First-principles data

substitutional F on the O site at the 180° (11$\bar{2}$0) domain wall of LiNbO$_{3}$ (R3c) (Y wall, q = +1, defect at rhombohedral fractional coordinates (0.25, 0.625, 0.875) of the non-polar parent, wall area per defect 82 Å²) was studied in r²SCAN on r²SCAN+rVV10 geometries (remark: not checked against measurements; uncorrected for its images' field, which can attract the wall), where its E$_{b}$ (wall step through the defect, easier direction) equals 0.086 eV, its migration barrier for the domain-wall step through the defect, harder direction equals 0.219 eV, its highest overall energy barrier for domain-wall motion past the defect in the easier direction equals 0.268 eV and its overall activation energy for the domain wall to cross the defect, harder direction equals 0.286 eV.

Within r²SCAN, a vacancy of Zr in HfZrO4 (Pc) (net spin 1 μB at charge -1 and 0 μB at charge -2) is found to have a mass-weighted displacement ΔQ between charge states -1 and -2 of 2.70 amu^½ Å and a peak atomic displacement for the -1/-2 charge-state pair of 0.25 Å.

a shorted BaTiO$_{3}$-based FeCAP (P4mm phase, (001) orientation) with Pd(001) electrodes (17 cation planes thick, ending in BaO, fcc Pd strained to fit the film, abrupt single-domain model) was studied in TASK on r²SCAN+rVV10 geometries (remark: the same calculation in HSE06 missed its lab check), where its n-type Schottky barrier with polarisation pointing away from the interface equals 1.47 eV, its n-type SBH (polarization into the interface) equals 1.08 eV, its hole Schottky barrier height with polarization pointing away from the interface equals 1.15 eV and its hole Schottky barrier height with polarization pointing toward the interface equals 1.54 eV.

the Cu adatom on Al-terminated θ-CuAl2(001) (ideal surface with the energetically preferred termination) was studied in r²SCAN + transition-state theory with r²SCAN vibrations (remark: this method missed its lab check on pure metals' adatoms), where its common logarithm of the diffusion coefficient of the individual defect in cm²/s at 300 °C equals -7.3, its log10 of the surface mass-transport diffusivity δD (cm³/s) at 100 °C, stoichiometric crystal equals -25.8, its log10 of the surface mass-transport diffusivity δD (cm³/s) at 300 °C, stoichiometric crystal equals -20.3 and its log10 of the surface mass-transport diffusivity δD (cm³/s) at 400 °C, stoichiometric crystal equals -18.8.

Cp-covered Ru(10$\bar{1}$5) (simulation cell of 1.35 nm² in the surface plane) was studied in rev-vdW-DF2 (remark: not checked against measurements; lies above a mixture of thinner and denser layers in rev-vdW-DF2), where its average formation energy per adsorbate with respect to CH$_{4}$ and H$_{2}$ gases, 3.7 adsorbates/nm² equals 4.15 eV.

Within r²SCAN+rVV10//rev-vdW-DF2, solid Al(C14H26N3)(Et)2 (C14H26N3 has SMILES CC(C)(C)NCc1ccc(CNC(C)(C)C)[n-]1) (molecular crystal, space group P21/c, 4 formula units per primitive cell) (remark: the same calculation in rev-vdW-DF2 missed its lab check on differences between like compounds; the molecule's bonding changes as it leaves the crystal) is found to have a magnitude of the static lattice energy (vibrations neglected) of 155.5 kJ mol⁻¹ and a sublimation enthalpy at 298 K, estimated as the static lattice energy magnitude minus 2RT of 150.5 kJ mol⁻¹.

Within optB88-vdW//rev-vdW-DF2, the reaction Rh(Cp)* → Rh(cyclo[CCHCHCHCH])* + H* on Rh(111) (remark: the same calculation in rev-vdW-DF2 missed its lab check) is found to have an energy barrier for the surface reaction from the adsorbed initial state of 1.23 eV.

P on S's site in free-standing monolayer GaS was studied in rev-vdW-DF2 (remark: not checked against measurements), where its formation energy when neutral (from black P and α-S) equals 1.98 eV.

Within r²SCAN-D4//ωB97X-D3(BJ), the gas-phase dissociative ionization e⁻ + Ta(allyl)Cl4 → TaCl4 + allyl⁺ + 2 e⁻ (remark: not checked against measurements) is found to have a reaction threshold energy from thermochemistry at 0 K of 10.04 eV.

gaseous Ir(C5Me5) (name: (pentamethylcyclopentadienyl)iridium) was studied in ωB97M-V//ωB97X-D3(BJ) (remark: a ground state's spin is unsure), where its singlet–triplet splitting ΔE$_{ST}$ (singlet minus triplet, no ZPE) equals 0.21 eV.

Within r²SCAN, a single Cl-for-O substitution in amorphous-phase InGaZnO$_{4}$ (charge -1, as a chloride ion, with two electrons trapped near it, with Cl bonded to Zn at 2.30 Å, In at 2.52 Å, In at 2.54 Å, In at 2.82 Å) (remark: a learned potential made the glass; in a larger cell the conduction band may take its electrons) is found to have a highest harmonic wavenumber of the defect with the host atoms frozen of 308 cm⁻¹ and a QTAIM charge of that Cl atom of -0.67 e.

Within TASK on r²SCAN geometries, Ge (Fd-3m) with B on 0.781% of the Ge sites (3.4×10²⁰ cm⁻³) (periodic array of neutral dopants, at the undoped r2SCAN lattice, no spin-orbit coupling, conduction band edge taken at L) (remark: not checked against measurements) is found to have a hole Fermi energy E$_{v}$ − E$_{F}$ of the undoped host at equal hole density in the rigid-band approximation of 0.235 eV and a D(E$_{F}$) for rigid bands of the pure host at matched hole density of 2.3e+21 per eV per cm³.

Within DD-RSH-CAM, a substitutional niobium impurity at the silicon site in α-Si$_{3}$N$_{4}$ (Wyckoff 6c, CN = 4 (N), d$_{avg}$ = 1.74 Å) (remark: a further charge may be stable; this method missed its lab check) is found to have a highest stable charge state of 1 e.

an isolated neutral Mg–Cr atom pair (putative electronic ground state) was studied in scalar-relativistic r²SCAN, where its energy separation of the two lowest-lying electronic configurations found at an internuclear distance of 0.15 Å equals 0.10 eV, its energy separation of the two lowest-lying electronic configurations found at an internuclear distance of 0.2 Å equals 0.58 eV, its energy separation of the two lowest-lying electronic configurations found at an internuclear distance of 0.3 Å equals 0.68 eV, its energy separation of the two lowest-lying electronic configurations found at an internuclear distance of 0.9 Å equals 0.01 eV, its energy separation of the two lowest-lying electronic configurations found at an internuclear distance of 1 Å equals 0.23 eV and its energy separation of the two lowest-lying electronic configurations found at an internuclear distance of 1.1 Å equals 0.03 eV.

Within scalar-relativistic MP2, an isolated neutral Ne–Os atom pair (lowest state found, E(AB) − E(A) − E(B)) (remark: not checked against measurements) is found to have an interatomic potential at 0.25 Å of 7265.7 eV, an interatomic potential at 0.3 Å of 4649.9 eV, an interatomic potential at 0.6 Å of 603.4 eV, an interatomic potential at 0.7 Å of 341.8 eV and an interatomic potential at 0.8 Å of 204.5 eV.

The reaction BuNH2 → C4H10N* + H* (by N-H scission; BuNH2 = butylamine) on amorphous HfO2 with 6.7 OH per nm² (1.19 nm² cell, gas at 10 Pa) was studied in transition-state theory on HSE06-D3(BJ)//r²SCAN+rVV10 (remark: r2SCAN+rVV10 missed its lab check on sticking probabilities; a lower path may exist; one patch of a glass that a learned potential made; the product can fall back, so it assumes a further step that takes 1 s; with estimated vibrations), where its log10(r$_{net}$ / s⁻¹) per site at 150 °C, competing reactions neglected equals -12.8, its log10(r$_{net}$ / s⁻¹) per site at 250 °C, competing reactions neglected equals -10.7, its log10(r$_{net}$ / s⁻¹) per site at 350 °C, competing reactions neglected equals -11.0 and its log10(r$_{net}$ / s⁻¹) per site at 450 °C, competing reactions neglected equals -11.4.